Simulation summary

Meep, on r2SCAN with the gap of HSE06 predicts that manganese orthotellurate (space group R-3, No. 148) (gap: HSE06, wavelength: 232, period: 94, width: 28, height: 140) has a wire-grid polarizer extinction ratio at 232 nm of 7.2 dB and an optical transmission through the wire-grid polarizer (WGP) at 232 nm of 76 %. r²SCAN predicts that Cd3Se2S (space group Cc, No. 9) has an ion-clamped dielectric constant (r²SCAN) of 6.17. r2SCAN+rVV10 predicts that a ZnMgTeS(11-20) slab (space group R3m, No. 160) has an ionisation energy of 5.60 eV. r2SCAN+rVV10 predicts that the (201) surface of As2TeSe2 (space group C2/m) has an ionisation energy of 5.29 eV. r²SCAN gives the (210) surface of Cd4BeS5 (space group I-4) a γ_surf of 0.47 J/m^2. r²SCAN gives a Fe8Si(100) slab (space group I4/mmm, No. 139) a γ_surf of 2.42 J/m^2. the Boltzmann equation for a metal (on r2SCAN's electron-phonon coupling, with PBEsol's spin-orbit correction) gives ZrPdSb (space group Pnma) a r2SCAN electron mean free path at 300 K, including any spin-orbit correction of 3.5 nm, an intrinsic (phonon-limited) resistivity ρ_e-ph at T = 300 K (r²SCAN plus SOC correction, if any) of 85.50 uOhm cm, a line resistivity at 8 nm linewidth and 300 K (square cross-section, r2SCAN with any spin-orbit coupling correction) of 83.9 uOhm cm, a Drude relaxation time at 300 K of 9.6 fs, a resistivity anisotropy ρ_max/ρ_min (r2SCAN, with any spin-orbit correction) of 2.05 and an electrical resistivity due to phonon scattering at 300 K in the direction of highest conductivity (r²SCAN plus any spin-orbit coupling correction) of 63.51 uOhm cm. HSE06 gives AlSiO3 (space group P-31m, No. 162) a HSE06 birefringence at 248 nm of 0.004 and a refractive index n at 248 nm from the HSE06 band structure of 1.79. r2SCAN+rVV10 predicts that In2ScTe4 (space group R-3m, No. 166) has a compression modulus of 31 GPa. r2SCAN+rVV10 gives Pd2KAs2 (space group I4/mmm, No. 139) a formation enthalpy of -0.43 eV atom⁻¹. When InGaP2 (R3m) is measured, the band gap is 1.85 eV (CuPt-ordered, 298 K, ordered alloy, smallest gap observed). HSE06 predicts that CuPt-ordered InGaP2 (space group R3m) has a calculated E_g of 1.49 eV. r²SCAN gives Al2Zn3Te6 (space group C2, No. 5) a formation enthalpy of -0.56 eV atom⁻¹. Boltzmann equation in the hybrid HSE06 predicts that InAlN2 (space group Pna21) has a relative coherence contribution to the lattice thermal conductivity at 300 K (BTE, HSE06) of 0.19 %, a κ_L,max/κ_L,min at 300 K (HSE06, BTE) of 1.07, a HSE06-BTE phonon thermal conductivity at 300 K, minimised over all directions of 52.62 W/(m·K), a HSE06 mean relative line width of the phonon modes at 300 K from the Peierls-Boltzmann equation of 0.40 % and a Tr(κ_ph)/3 at 300 K at the HSE06 level of 54.9 W/(m·K). r2SCAN+rVV10 gives Na5CoO2Se (space group P4/mmm) a magnetic moment of 0.00 μB per atom. r2SCAN+rVV10 predicts that Mg3Te2Se (space group R-3m) has a V/N of 24.0 Å³ per atom. r²SCAN predicts that chalcopyrite copper aluminum ditelluride has a max. principal κ_L (300 K, BTE, r2SCAN) of 9.80 W/(m·K) and a lattice thermal conductivity enhancement on isotopic purification at 300 K (r2SCAN) of 2.36 %.